Calculated properties

At the PBEsol level, tetragonal Ni$_{3}$Sb in I4/mmm shows a DOS within ~0.4 eV of E$_{F}$ of 0.785 states/eV per atom.
At the MEAM (force field) level, tetragonal FePd$_{8}$ in I4/mmm shows a frequency of the lowest Γ-point optical mode (negative values denote imaginary frequencies) of 106.0 1/cm.
According to rev-vdW-DF2, a monoclinic Pd$_{5}$Ag$_{2}$(001) slab in C2/c (3.6 Å thick film) has a DOS within ~0.2 eV of E$_{F}$ of 1.565 states/eV per atom.
At the HSE06 level, an orthorhombic Tl$_{2}$S$_{2}$Te(110) slab in Cmc2$_{1}$ (5.9 Å thick film) shows a theoretical minimum direct band gap of 2.235 eV.
According to PBEsol, trigonal TaV$_{3}$Ga$_{2}$C$_{2}$ in P3m1 has a bulk modulus B$_{0}$ of 192 GPa.
According to PBEsol, γ′-Fe$_{3}$NiN has a theoretical energy gap of 0.00 eV.
At the mBJ level, a Cl-on-O substitution (next to 2 Mg, 2 V and 2 Zn) in tetragonal Mg$_{6}$VZnO$_{8}$ in P4/mmm (doped with 6.25% chlorine) (remark: doubtful: the moment doesn't fit the electron count, so bands are partly filled on this k-mesh) shows a theoretical maximum gap around the Fermi energy of 1.831 eV and a theoretical E$_{LUMO}$ − E$_{HOMO}$ of 0.000 eV.
According to r²SCAN, a (11-20) film of LaAg2Zn (about 11 Å thick (on the ordered crystal's own axes), with Cu for the outermost Ag) has a work function φ of 3.37 eV.